Calculated properties

We ran band alignment in G0W0 (on r2SCAN's bands) on the Mg3Te4Zn (110) surface (space group P-43m) and found that its G₀W₀ ionization energy (IE) of the lowest-energy facet is 6.98 eV and its G0W0 electron affinity is 3.50 eV.
We ran r2SCAN+rVV10 on Ag2HgSiS4 (space group Pmn21) and found that its computed electronic band gap is 0.93 eV.